First-principles data

Cd3Zn2S3Te2 (Cm)
functional: DFT (PBEsol)
bulk modulus: 56 GPa

Na4MoN2SO (P1)
functional: PET-MAD-S 1.6 (machine-learned potential)
bulk modulus: 36 GPa

PtNiCu3 (Imm2)
functional: EAM (force field)
bulk modulus: 159 GPa

Ta2NbVN4 (P-6m2)
functional: SevenNet-0 (machine-learned potential)
bulk modulus: 332 GPa

MgLaY (I4mm)
functional: PET-MAD-S 1.6 (machine-learned potential)
bulk modulus: 34 GPa

K4Si2As3P (Cm)
functional: MACE-MPA-0+D3(BJ) (machine-learned potential)
bulk modulus: 33 GPa

SnTi2Se6 (P-31m)
functional: r²SCAN+D3(BJ)
bulk modulus: 37 GPa

SrCa4Bi2O2 (Pmm2)
functional: SevenNet-0 (machine-learned potential)
bulk modulus: 45 GPa

TaNb3Ru12 (Im-3m)
functional: PET-MAD-S 1.6 (machine-learned potential)
bulk modulus: 241 GPa

Co4ZnGa3 (P4/mmm)
functional: PET-OMat-S (machine-learned potential)
bulk modulus: 170 GPa

VMoMnFeAl (R3m)
functional: DFT (PBEsol)
bulk modulus: 239 GPa

Co3Ni3Cu4 (P3m1)
functional: MACE-MPA-0 (machine-learned potential)
bulk modulus: 167 GPa

TaPt2Se3Te3 (Cm)
functional: MACE-MPA-0 (machine-learned potential)
bulk modulus: 30 GPa

BaMg2Au3 (P4/mmm)
functional: r2SCAN meta-GGA
bulk modulus: 63 GPa

TiRhGe (P63/mmc)
functional: DFT (PBEsol)
bulk modulus: 192 GPa

SrMgP2O7 (C2)
functional: r2SCAN meta-GGA
bulk modulus: 102 GPa